First-principles data

## Al3Pt2 [P-3m1], isolated 1.9 nm thick (10-10) slab, 16 atomic layers, both faces Al-terminated, 300 K, current along [1-210]
r²SCAN results
remark: not checked against measurements
ballistic conductance normalised to width: 9.73 G₀/nm
ballistic conductance per unit area: 0.398 ×10¹⁵ S/m²
per-area ballistic conductance ratio (G/A)/(G/A)_bulk: 0.822
σ/σ_bulk in the constant relaxation time approximation with τ = τ_bulk: 0.750

## gas-phase reaction Nb((CH3)3CN)(N(CH3)2)3 + BCl3 ⟶ Nb(BCl2NC(CH3)3)(N(CH3)2)3Cl, an addition
PBE0-D3(BJ)//ωB97X-D3(BJ) results
remark: not checked against measurements; a species has a lower, rearranged form
ΔH_rxn at 298 K: -145.3 kJ/mol

## amorphous In-Ga-Zn oxide (In:Ga:Zn = 2:3:1), O atom (neighbours Ga at 1.78 Å (which has 4 O), In at 2.05 Å (5 O), In at 2.18 Å (6 O)), defect-free, quenched sample 5, 1 eV broadening, energy scale calibrated to ZnO's measured peak
r²SCAN with half a core hole results
remark: not checked against measurements; a learned potential made the glass
O K-edge σ_abs at peak 1 of 3: 0.95 Mb
σ_abs at O K-edge peak 2 of 3: 0.93 Mb
O K-edge absorption cross section at the 3rd of 3 peaks: 0.39 Mb

## AlCTi2 [P63/mmc], migration of the Be interstitial
RPBE on r²SCAN geometries results
remark: not checked against measurements
Em in the (001) plane: 0.74 eV
upper bound on the 3D migration barrier: 3.88 eV
solution energy at the highest saddle point, relative to bulk Be: 1.12 eV

## HfZrO4 [Pc], Ga on Hf's site next to W on Hf's site, polar orthorhombic phase, Hf and Zr in alternate (001) planes, charge -2, spin 3/2, about C1 symmetry, nucleus: O with 1 Ga at 1.93 Å, 1 W at 2.10 Å and 1 Zr at 2.13 Å, 2.1 Å from the atom with the most spin
HSE results
¹⁷O A-tensor eigenvalue of smallest magnitude: -0.17 MHz
principal component of A(¹⁷O) with the second-largest magnitude: -4.01 MHz
oxygen-17 hyperfine interaction tensor eigenvalue farthest from zero: 4.27 MHz
core contribution to the ¹⁷O Fermi contact term: 1.74 MHz

## initially clean α-Al2O3(1-102) surface after adsorption of 6.6 HBr molecules per nm², 1.22 nm² cell
r²SCAN+rVV10 results
remark: a rebuilt layer, which a real surface needn't reach; from a provisional projection
avg. ICOHP (Al–O back bonds, intact), before modification, surface Al binding 1 added Br: -5.00 eV
back-bond strength as mean ICOHP after modification, intact Al–O bonds of surface Al bonded to 1 added Br: -4.29 eV

## HF2⁻ cleavage of Si-C in Si(OH)3-CF3(aq), a cluster model of a low-κ film as made or after plasma, 3 further explicit waters, etchant at 1 mol/L, associative path
LC-ωPBE-D3(BJ)/SMD//B3LYP-D4 results
remark: this method missed its lab check
free energy of the pre-reaction complex with respect to the isolated reactants at 25 °C: 8.3 kJ/mol
G(TS1) − G(separated reactants) for Si–F bond formation with H transfer at 25 °C: 21.9 kJ/mol
ΔG(INT) vs. separated reactants (adduct, 25 °C): -4.7 kJ/mol
Gibbs free energy change ΔG on going from the separated reactants to the second TS (Si–C scission and hydrogen transfer) at 25 °C: 70.8 kJ/mol
relative Gibbs energy of the post-reaction complex (25 °C, separated reactants as zero): -104.1 kJ/mol

## bixbyite indium oxide [Ia-3], Ru incorporated on the In sublattice, S6-symmetric In site, charge +2, 3 unpaired electrons, no free-carrier scattering, 1e20 defects/cm³
PBEsol (partly with r²SCAN force constants) + T-matrix and Boltzmann transport results
remark: the same calculation in r2SCAN missed its lab check on dopants that give free carriers; the defect's scattering is probably a little low; leaves out scattering by the defect's spin or reorientation; the change in the bonds probably reaches beyond the atoms calculated
mean defect-induced phonon scattering rate at 0.5 THz: 0.020 ns⁻¹
mean defect-induced phonon scattering rate at 1 THz: 0.30 ns⁻¹
mean defect-induced phonon scattering rate at 1.5 THz: 1.6 ns⁻¹
mean defect-induced phonon scattering rate at 2 THz: 6.2 ns⁻¹
mean defect-induced phonon scattering rate at 3 THz: 49 ns⁻¹
mean defect-induced phonon scattering rate at 4 THz: 65 ns⁻¹